[DFT (LDA)] monoclinic ordered In2Sn0.5Ge0.5SiO7 (Cm): mixing energy relative to In2GeSiO7 and In2SnSiO7 in the Cm structure = 6.683 meV/atom